Calculated properties

At the r²SCAN on HSE06 geometries level, interstitial Fe in wurtzite GaN [P63mc] (charge +3, spin 5/2, about C3v symmetry, nucleus: Ga with 4 N at 1.93 to 1.99 Å, 3.87 Å from the atom with the most spin, mean of 3 alike) shows a quadrupole coupling eQVzz/h of ⁶⁹Ga of 12.1 MHz and a net spin on the atom (in its Voronoi cell) of 0.001 electrons.
At the DD-PBE0 on HSE06 geometries level, a F substitutional on O next to the Ga vacancy (F_{O}–V_{Ga}) in monoclinic Ga2O3 (charge 0, spin 1, on the Ga site with 4 O at a mean 1.84 Å and the O site with 3 Ga at a mean 1.91 Å, about C1 symmetry, nucleus: Ga with 6 O at 1.92 to 2.10 Å, 1.98 Å from the atom with the most spin, mean of 2 alike) shows a quadrupole coupling eQVzz/h of ⁶⁹Ga of 11.9 MHz and a net spin on the atom (in its Voronoi cell) of -0.007 electrons.